DFT results

formula, space group, system, functional, remark, result
BeCaSi, No. 194, -, r2SCAN meta-GGA, -, cell volume per atom 19.0 A^3/atom
NbYN2Cl2, No. 107, -, r2SCAN+D4, -, cell volume per atom 19.5 A^3/atom
ZrC (B1) with the C-richness parameter set to 0.26, -, -, PBE surface energies in the Wulff construction, -, contribution of the dominant facets to the total surface area 70.5 %
AlGaSiO5, No. 2, -, evGW0 from r2SCAN, -, Eg^dir (evGW₀) 8.21 eV
RuThTe, No. 129, -, r2SCAN+rVV10, the magnetic order is undecided, max. atomic moment 0.91 μB; volume magnetization μ0M 0.13 T; magnitude of the spin polarization at the Fermi level 44 %; energy of the lowest non-ferromagnetic order relative to the ferromagnetic state 0.0 meV per magnetic atom
ZnTe doped with phosphorus (10^18.8 cm⁻³) and sulfur (10^17.5 cm⁻³) at a growth temperature of 1000 °C and an anion share of 0.1, -, -, HSE (33% exact exchange) defect energies in mass action, "in holes, at the solubility limit", log10 doping limit (cm⁻³) 19.58
Cu3Pt/Ru(0001) system at a strain of +0.8% and a temperature of 90 °C, -, -, VASP (RPBE), -, lowest exchange energy Eex with the second layer 1.15 eV; energy of CO adsorption -1.49 eV; atop M–CO stretch frequency 472 cm⁻¹; atop CO C-O stretch 2048 cm⁻¹
Rh7Ac3Li2, No. 160, -, r2SCAN meta-GGA, -, net magnetic moment μ 0.00 μB per atom
Pt2LuBa, No. 11, (100) surface plane, r2SCAN meta-GGA, -, work function φ 1.68 eV
"Si: the Si(001) surface with 3 N and 2 O added, structure fd2250", -, -, our DFT code (PBEsol), -, energy change from the start -4.64 eV
PdSr2As2, No. 71, (110) surface plane, r2SCAN meta-GGA, -, valence band maximum below the vacuum level 2.60 eV
SrLa2Rh3Si3, Pmmn, -, r2SCAN+rVV10, -, calculated band-gap energy 0.00 eV
Os3ErB2, No. 191, H(i) defect, r2SCAN meta-GGA, 4f moments left out, binding energy of a single interstitial H atom -0.02 eV; excess volume of the cell with one added H atom over the pristine cell 2.7 Å3; H-induced change in net cell magnetic moment (one atom added) 0.00 μB
ScCoGa5, P4/mmm, -, r2SCAN meta-GGA, -, formation energy from the elements -0.44 eV/atom
ZrCu2GeS4, No. 8, -, r2SCAN meta-GGA, -, net magnetic moment μ 0.00 μB per atom
"SiC: 4H-SiC with 1 N and 1 H added, structure a8e4a3", -, -, our DFT code (PBEsol), -, energy change from the start -0.63 eV
FeSi-type GaPd, -, -, r2SCAN meta-GGA, -, calculated density 9.91 g/cm³; decomposition energy (negative if stable) -77 meV atom⁻¹; E_coh per atom 4.12 eV/atom; D(EF) 0.26 per eV per atom
PbLi2F6, No. 136, -, r2SCAN+rVV10, -, "m*_DOS,e 0.94 mₑ; smallest principal value of the conduction-band effective mass tensor 0.97 mₑ; heaviest principal electron mass 0.98 mₑ; energy separation to the next conduction band at the CBM 0.75 eV; DOS effective mass md* for holes 3.46 mₑ; minimum eigenvalue of the hole effective-mass tensor 3.61 mₑ"
PtZrGe, No. 216, -, a fit to the RPA's screening (on r2SCAN's bands), -, screening parameter μ 1.39 Å⁻¹
Sn2RbCl5, No. 140, S(Cl) defect, "the study of a defect (r2SCAN+rVV10, against HSE06's band edges, with one trapped carrier's self-interaction removed)", -, "energy of formation of the defect with the Fermi energy at the gap centre, in the growth limit that favours it 0.12 eV"
"niobium-doped MoS2 with a dopant concentration of 10^19.78 cm⁻³, grown at 400 °C and anion share 0.3", -, -, HSE06 defect energies with mass action, an upper limit, log₁₀(compensating charge density/cm⁻³) 12
Ni12Nb3Ti, No. 25, -, r2SCAN meta-GGA, -, cell volume per atom 11.9 A^3/atom
V2HfScSi2, No. 107, -, r2SCAN meta-GGA, -, formation energy from the elements -0.68 eV/atom
NpAsTe, P21/m, -, r2SCAN meta-GGA, -, net magnetic moment μ 0.00 μB per atom